Calculated properties

Q: What does DFT (r2SCAN) give for AuCuPd2 in R3m, rhombohedral?
A: The field gradient Vzz (Au) is 3.20 ×10²¹ V/m² and the field gradient's asymmetry (Au) is 0.00.